Simulation summary

At the harmonic transition-state theory on RPBE//rev-vdW-DF2 level, the reaction TiCpCl2* → TiCl2* + (Cp)* on Si/Ti-terminated Ti5Si3(0001) (remark: the program warned about an electronic state) shows a log10 of the reverse rate constant in s⁻¹ at 300 °C, per site at unit coverages of 6.8.

At the rev-vdW-DF2 level, the reaction Mo((CH3)3CN)2(N(CH3)2)2* → Mo(CH3C(CH2)(CH3)N)((CH3)3CN)(N(CH3)2)2* + H* on Si-terminated tetragonal MoSi2(112) precovered with 4.8 H per nm² (cell cross-section 1.65 nm^2) (remark: this method missed its lab check on clean surfaces' barriers) shows an ETS − EIS, with the adsorbed reactant as initial state of 1.82 eV and an apparent activation energy relative to the gas-phase reactant of -1.03 eV.

At the r2SCAN level, As at the Σ5 (310)[001] symmetric tilt grain boundary in fcc Cu (one solute atom per 0.81 nm²) (remark: only its sign was checked against measurements) shows a ΔW_sep per solute atom (Rice-Wang), as-cleaved solute site, negative for embrittlement of -0.98 eV and a change in work of separation per unit area (solute left in its as-cleaved position) of -0.19 J/m^2.

According to r2SCAN on HSE06 geometries, a gallium–carbon defect pair (Ga_{In}–C_{O}) in bixbyite In₂O₃ (space group #206) (charge +3, spin 1/2, on the In site with 6 O at a mean 2.19 Å, about C1 symmetry, nucleus: C with 2 O at 1.27 Å and 1 Ga at 1.91 Å, part of the defect, 4.35 Å from the atom with the most spin) (remark: probably depends on the cell's size) has a Voronoi spin population of the atom of 0.025 electrons.

According to PBE0-D3(BJ)//ωB97X-D3(BJ), the gas-phase dissociative ionization e⁻ + YCl2(OtBu) → YCl2⁺ + OtBu + 2 e⁻ (remark: not checked against measurements) has a thermochemical onset at 0 K of 11.55 eV.

At the PBEsol level, tungsten incorporated on the indium sublattice in ZnInGaO₄ (space group #160) (ordered model, q = +2, S = 1/2) (remark: its small supercell probably lowers the symmetry; sensitive to a small gap between the defect's levels) shows an on-site force constant of W along the softest direction of 20.6 eV/Å², an on-site IFC of W (intermediate axis) of 30.0 eV/Å² and a maximum principal value of the onsite force-constant tensor Φii of the tungsten atom of 30.8 eV/Å².

According to r2SCAN on PBEsol geometries, random substitution of nickel by ruthenium in NiAl (space group #221) (defect-to-lattice-site ratio 2.8:100, corresponding to 6% of the nickel positions) has an approximate Ni share of the projected DOS at the Fermi level of 85 %, an approximate Al share of the projected DOS at the Fermi level of 8 % and an approximate Ru share of the projected DOS at the Fermi level of 7 %.

At the CCSD(T)//ωB97X-D3(BJ) level, the gas-phase dissociation AlMe2(dmae) → AlMe2 + dmae (dmae: 2-dimethylaminoethoxo) (remark: not checked against measurements) shows a bond dissociation energy D_0 of 6.04 eV.

At the rev-vdW-DF2 level, the elementary step CH₂CH* + O* → C₂H₂* + OH* on Ir(100) (remark: this method missed its lab check) shows a ΔE‡ from the separately adsorbed reactants of 0.96 eV.

According to HSE06 on r2SCAN geometries, an O atom (bonded to 1 In, 2 Ga and 1 Zn at 2.00 to 2.19 Å) in amorphous oxide with a metal composition of In:Ga:Zn = 1:2:1 (sample 5, generated by quenching, no defect introduced) (remark: such values missed their lab check; a learned potential made the glass) has a ¹⁷O quadrupolar coupling constant C_Q of -1.75 MHz.

At the r2SCAN+rVV10//rev-vdW-DF2 level, SiH₄ coadsorbed with acac on Mo(321) (acac preadsorbed at 1.8 nm⁻²) (1.67 nm² cell, acac: acetylacetonate) (remark: the same calculation in rev-vdW-DF2 missed its lab check on clean surfaces; an adsorbed state may be short-lived; it may split as it lands; the layer has a lower arrangement that the search missed) shows a ΔE_ads (negative for stable adsorption) of -1.99 eV.

According to r2SCAN with HSE06 band edges, platinum incorporated on the titanium sublattice in ordered PbZr₀.₅Ti₀.₅O₃ (space group #160) (optimal growth conditions for doping, Pt at -0.12 eV and Ti at -8.05 eV on a chemical-potential scale where the pure elements are 0) (remark: not checked against measurements) has a charge-state +2 formation energy (EF at the VB maximum) of -0.51 eV, a charge-state 0 formation energy (EF at the VB maximum) of 0.46 eV, a charge-state -1 formation energy (EF at the VB maximum) of 3.38 eV, a charge-state -2 formation energy (EF at the VB maximum) of 5.93 eV and a formation energy with the Fermi level at midgap of 0.46 eV.

According to ωB97M-V/SMD//B3LYP-D4, the second transition structure in the aqueous cleavage of the Si-N bond of Si(CH₃)(OH)₂-NHSiH₃ (a cluster model of SiCN) by HF₂⁻ in the presence of NH₄⁺ (3 further explicit waters, etchant at 1 mol/L, its parts already together, associative path; at this point: H transfer) has a Wiberg bond index of the Si–N bond to the leaving group of 0.62, a partial charge on the central Si from IAO population analysis of 1.77 e and an IAO partial charge of the leaving nitrogen atom of -1.08 e.

At the r2SCAN level, the Mn-F pair (Mn on Co's site and F off-centre on a vacant Co site) in Co (space group Fm-3m) (108-site supercell, 2.94 Å apart, on lattice sites 2.48 Å apart, sharing no host neighbours, F beside 4 Co) (remark: this method missed its lab check on indium's pairs in Cu and Ag; r2SCAN overstates cobalt's moment; may include binding to the vacancy beside F) shows a binding energy (positive for attraction) of 0.087 eV.

According to PBEsol + non-self-consistent spin-orbit coupling on rescaled r2SCAN geometries, a freestanding 0.82-nm-diameter nanowire oriented along the [100] direction of PtAl₂ (space group #225) (modeled as a periodic Al₁₂Pt₆ cell of 18 atoms) has an electronic density of states at the Fermi energy, N(EF) of 0.299 states/(eV atom).

At the r2SCAN+rVV10//rev-vdW-DF2 level, the elementary step TaBr₅* → TaBr₄* + Br* on Al₃Ta(110) (Al termination) with C₂H₅ pre-adsorbed at 5.0 per nm² (cell cross-section 1.4 nm^2) (remark: the same calculation in rev-vdW-DF2 missed its lab check on clean surfaces' barriers; the layer rearranges into a higher form than its reference, and a lower one may exist; it binds differently on the clean surface) shows a difference in gas-referenced transition-state energy between the covered and clean surfaces (covered − clean) of 2.44 eV.

At the r2SCAN+rVV10 with HSE06 band edges level, barium incorporated on the cadmium sublattice in zinc-blende CdTe (space group #216) (μi = μi(pure element) for every species) (remark: not converged with the cell's size; not checked against measurements) shows a formation energy with the Fermi level at midgap of -1.71 eV and a favored charge state for the Fermi level at the gap center of 0.00 e.

According to PBE0-D3(BJ)//ωB97X-D3(BJ), the gas-phase dissociative electron attachment e⁻ + SbCl2(OtBu) → SbCl2 + OtBu⁻ (remark: not checked against measurements) has a thermochemical onset at 0 K of 1.31 eV.

According to LAK on r2SCAN geometries, an O atom (bonded to 2 Ga and 1 Zn; 2.90 Å from the defect) at interstitial H (charge -1; as H on metal; nearest metals Zn at 1.7 Å, Zn at 1.7 Å, Ga at 2.5 Å, Ga at 3.1 Å and Ga at 3.3 Å) in amorphous Ga-Zn oxide (Ga:Zn = 2:1) (remark: such values missed their lab check; a learned potential made the glass; usually not the lowest form at this charge; includes a lasting rearrangement of the glass) has a ¹⁷O quadrupolar coupling constant C_Q of 5.22 MHz.

At the RPBE//r2SCAN+rVV10 level, the reaction Hf* + 4 F* + NH3(g) → Hf vacancy + HfF4(NH3)(g) at a top Hf atom (originally bonded to 6 F; already out on the surface, 6.3 Å from its lattice site) on fluorinated (1̄11) surface of monoclinic HfO₂ with 18.3 F atoms per nm² (reconstructed surface, 1.31 nm² cell) (remark: not checked against measurements; the surface has many rebuilt forms, and lower ones may exist; the surface is metastable, as it has a lower form) shows a ΔE_overall per atom removed of 0.17 eV.

According to PBEsol on r2SCAN+rVV10 geometries, a free-standing ZrO₂ slab (parent phase: monoclinic P21/c, orientation: (1̄11), cation layers: 6) (2 × 1 lateral supercell, no passivation, Y_Zr ×2 and V_O ×1 per 89 Å² cell, dopants in the outermost cation plane) (remark: not checked against measurements) has a dopant formation energy with bixbyite Y₂O₃ as source and monoclinic ZrO₂ as sink of -0.367 eV per Y and a change in vacuum-level offset upon doping (face nearer the dopants minus far face) of -0.47 eV.

At the rev-vdW-DF2 level, the reaction Ti(CH3)Cl3* → Ti(CH2)Cl3* + H* on Si-terminated C54-TiSi2(111) precovered with 3.7 N(CH3)2 per nm² (1.36 nm² cell) (remark: this method missed its lab check on clean surfaces' barriers; the barrier may be far too high, as the path may not begin at the reactant's lowest pose; it binds differently on the clean surface) shows a difference in gas-referenced transition-state energy between the covered and clean surfaces (covered − clean) of 0.92 eV.

According to ωB97M-V/SMD//B3LYP-D4, the aqueous cleavage of the Si-N bond of SiF3-NHCH3 (a cluster model of SiCN) by HF (3 further explicit waters, etchant at 1 mol/L, associative path) (remark: this method missed its lab check) has a Gibbs free energy of the reactant complex relative to the separated reactants at 25 °C of 27.8 kJ mol⁻¹, a free energy of TS1 with respect to the isolated reactants at 25 °C (Si–F formation with 2 H transfers) of 32.4 kJ mol⁻¹, a Gibbs free energy of the first intermediate (adduct) relative to the separated reactants at 25 °C of 1.4 kJ mol⁻¹, a G_rel of intermediate 2 (adduct, 25 °C, reference: reactants at infinite separation) of -64.4 kJ mol⁻¹, a ΔG(TS3, Si–O formation) vs. separated reactants at 25 °C of -51.1 kJ mol⁻¹ and a G_rel of the 3rd intermediate (adduct, T = 25 °C, zero at isolated reactants) of -86.8 kJ mol⁻¹.

At the HSE06 on r2SCAN geometries level, the recoil ejection of F from the surface of Si(100)-(2×1):H surface (initially one H per dimer atom) with HF added at a coverage of 2.5 nm⁻² (outermost F atom with 1 F-Si bond to the surface, recoil along the outward surface normal, 1.18 nm² cell, 0 K) (remark: the same calculation in r2SCAN missed its lab check on differences between elements' cohesive energies) shows a vertical dissociation energy for removing a neutral fluorine atom at fixed geometry of 6.50 eV.